Computed values

* SeSO4Cl2 (space group P1): rev-vdW-DF2 average volume per atom 21 Å3/atom
* PdRb2Se3S3 (space group Pm): r2SCAN+rVV10 average volume per atom 27 Å3/atom